Relaxed structures from a DFT study of MgZnO2 (Pmc21) with Nb on 3.12% of the Mg sites (6.6×10²⁰ cm⁻³); ordered alloy, periodic array of neutral dopants, at the undoped r2SCAN lattice

They can include metastable forms, forms that only their symmetry keeps from distorting, and reference structures, such as a clean host or a free molecule. Many lattices were held, and may come from another functional.

A doped cell (31 Mg, 1 Nb, 64 O and 32 Zn atoms, net moment 2 μB), relaxed in r2SCAN on the undoped crystal's lattice:
128
Lattice="6.5291 0 10.3053 6.5291 0 -10.3053 6.5291 11.228 0" pbc="T T T"
Mg 9.807 4.669 -7.717
Zn 11.417 7.46 -7.71
Mg 13.058 10.174 -7.652
Zn 8.259 1.909 -7.65
O 6.529 0.91 -7.32
O 8.165 3.774 -7.136
O 9.784 6.53 -7.111
O 11.395 9.347 -7.129
Mg 6.529 0.958 -5.253
Mg 9.818 0.949 -5.128
Zn 11.431 3.738 -5.138
Zn 8.164 3.767 -5.136
Mg 9.792 6.573 -5.142
Mg 13.058 6.567 -5.146
Zn 11.403 9.347 -5.135
Zn 14.713 9.347 -5.135
O 4.907 1.854 -4.627
O 8.151 1.854 -4.627
O 8.158 7.479 -4.561
O 11.427 7.47 -4.555
O 13.058 10.329 -4.616
O 6.529 4.706 -4.544
O 9.799 4.698 -4.545
O 9.783 10.308 -4.543
Zn 4.911 1.871 -2.624
Zn 8.147 1.871 -2.624
Mg 6.529 4.665 -2.573
Mg 9.791 4.662 -2.58
Mg 13.058 4.664 -2.58
Zn 8.157 7.479 -2.577
Zn 11.429 7.479 -2.565
Zn 14.688 7.479 -2.565
Mg 9.795 10.266 -2.581
Mg 13.058 10.28 -2.626
Mg 16.321 10.266 -2.581
Zn 11.43 1.868 -2.541
O 3.278 0.917 -1.994
O 6.529 0.914 -1.999
O 9.78 0.917 -1.994
O 4.897 3.744 -2.002
O 8.161 3.744 -2.002
O 11.426 3.757 -1.986
O 6.529 6.532 -1.959
O 9.791 6.53 -1.966
O 13.058 6.526 -1.957
O 8.165 9.369 -1.978
O 11.435 9.373 -2.001
O 14.681 9.373 -2.001
Mg 3.343 0.947 -0.035
Mg 9.715 0.947 -0.035
Mg 6.529 0.953 -0.028
Zn 4.91 3.746 -0.009
Zn 8.148 3.746 -0.009
Zn 11.398 3.824 -0.019
Zn 14.719 3.824 -0.019
Mg 6.529 6.564 0.01
Mg 9.794 6.569 0.002
Mg 13.058 6.577 0.011
Mg 16.322 6.569 0.002
Zn 8.23 9.3 -0.012
Zn 17.886 9.3 -0.012
Zn 11.442 9.356 -0.011
Zn 14.674 9.356 -0.011
Nb 13.058 0.94 0.348
O 1.755 1.921 0.607
O 4.924 1.868 0.589
O 8.134 1.868 0.589
O 11.303 1.921 0.607
O 3.286 4.706 0.616
O 6.529 4.696 0.611
O 9.773 4.706 0.616
O 13.058 4.688 0.608
O 4.893 7.455 0.604
O 8.165 7.455 0.604
O 11.422 7.479 0.59
O 14.694 7.479 0.59
O 9.797 10.323 0.605
O 13.058 10.319 0.6
O 16.319 10.323 0.605
O 6.529 10.166 0.655
Zn 4.921 1.873 2.575
Zn 8.137 1.873 2.575
Mg 6.529 4.653 2.584
Mg 9.78 4.669 2.588
Mg 13.058 4.667 2.583
Zn 8.171 7.46 2.595
Zn 11.427 7.489 2.586
Zn 14.689 7.489 2.586
Mg 9.81 10.266 2.583
Mg 13.058 10.274 2.571
Mg 16.307 10.266 2.583
Zn 11.328 1.909 2.656
O 3.299 0.904 3.203
O 6.529 0.909 3.194
O 9.759 0.904 3.203
O 4.898 3.747 3.175
O 8.161 3.747 3.175
O 11.423 3.774 3.169
O 6.529 6.526 3.188
O 9.803 6.53 3.195
O 13.058 6.533 3.179
O 8.192 9.347 3.177
O 11.438 9.368 3.173
O 14.679 9.368 3.173
Mg 13.058 6.576 5.15
Mg 9.77 0.949 5.178
Mg 6.529 0.955 5.157
Zn 8.156 3.738 5.167
Zn 11.424 3.767 5.169
Mg 9.796 6.573 5.164
Zn 11.444 9.363 5.164
Zn 14.673 9.363 5.164
O 11.429 7.479 5.744
O 4.912 1.858 5.779
O 8.146 1.858 5.779
O 6.529 4.697 5.761
O 9.789 4.698 5.76
O 8.16 7.47 5.751
O 9.804 10.308 5.763
O 13.058 10.33 5.804
Mg 9.796 4.662 7.726
Zn 11.431 7.479 7.728
Zn 8.157 1.868 7.764
Mg 13.058 10.284 7.774
O 8.161 3.757 8.319
O 9.796 6.53 8.339
O 11.423 9.369 8.328
O 6.529 0.921 8.484
